silicon in Fd-3m, #227, 30° Shockley partial dislocation with an Ti interstitial, Burgers vector 1/6⟨112⟩, line along ⟨110⟩, glide plane (111), core structure: glide set, with its core atoms paired along the line, one defect per 15.4 Å of line / r²SCAN / distance from Ti to its nearest atom (in the bulk, charge +1): 2.47 Å / Löwdin charge of Ti (in the bulk, charge +1): 0.51 e / Hirshfeld moment of Ti (in the bulk, charge +1): 1.41 μB
SiC in P63mc, Ti on Si's site at the Si core of the basal 30° Shockley partial, 4H polytype, Burgers vector 1/3⟨1-100⟩, line along ⟨11-20⟩, glide plane (0001), core structure: glide set, with its core atoms paired along the line, one defect per 12.3 Å of line / r²SCAN / distance from Ti to its nearest atom (at the core, charge 0): 2.02 Å / Löwdin charge of Ti (at the core, charge 0): 1.20 e / distance of its best site from the core's centre (charge 0): 2.7 Å / excess Voronoi volume of its best site in the clean core (charge 0): 4.3 %
molybdenum in Im-3m, #229, Ti replacing Mo at a ⟨100⟩ dislocation of edge character, slip vector ⟨100⟩ on (011), line sense along ⟨011⟩, one defect per 8.9 Å of dislocation length / GGA-PBEsol / distance from Ti to its nearest atom (in the bulk): 2.72 Å / Löwdin charge of Ti (in the bulk): 0.28 e
ruthenium in P6_3/mmc, #194, Ti_Ru at an edge ⟨a⟩ dislocation with a prismatic glide plane, 1/3⟨11-20⟩(1-100) slip system, line direction ξ = [0001], 1 defect per 8.5 Å of line length / GGA-PBEsol / distance from Ti to its nearest atom (at the core): 2.62 Å / Löwdin charge of Ti (at the core): 0.41 e / distance of its best site from the core's centre: 1.6 Å / excess Voronoi volume of its best site in the clean core: 21.2 %
nickel in Fm-3m, #225, Ni-site Ti impurity at the edge dislocation (b = 1/2⟨110⟩), Burgers vector b = 1/2⟨110⟩, ξ = ⟨112⟩, glide on (111), linear defect density of 1 per 8.7 Å / RPBE / distance from Ti to its nearest atom (at the core): 2.45 Å / Löwdin charge of Ti (at the core): 0.18 e / Hirshfeld moment of Ti (at the core): 0.31 μB / distance of its best site from the core's centre: 2.9 Å / excess Voronoi volume of its best site in the clean core: 6.3 %
iridium in Fm-3m, #225, substitutional Ti on the Ir site at the 1/2⟨110⟩ 60° dislocation, Burgers vector b = 1/2⟨110⟩, ξ = ⟨110⟩, glide on (111), linear defect density of 1 per 8.1 Å / GGA-PBEsol / distance from Ti to its nearest atom (in the bulk): 2.67 Å / Löwdin charge of Ti (in the bulk): 0.27 e